{"formula": "a single P adatom on Al(100)", "xc": "r2SCAN+rVV10", "remark": "not checked against measurements", "E_b of the adatom relative to the free atom (negative = bound) [eV]": -4.615}
{"formula": "single H adatom on clean InP(110)", "xc": "DFT (PBEsol)", "remark": "not checked against measurements", "E_b of the adatom relative to the free atom (negative = bound) [eV]": -2.050}
{"formula": "single Pt adatom on clean RuAl(110)", "xc": "RPBE", "remark": "the same calculation in r2SCAN+rVV10 missed its lab check on metal adatoms", "E_b of the adatom relative to the free atom (negative = bound) [eV]": -4.857}
{"formula": "Mn/Ir(100) (single adatom)", "xc": "r2SCAN+rVV10", "remark": "this method missed its lab check on metal adatoms", "E_b of the adatom relative to the free atom (negative = bound) [eV]": -4.818}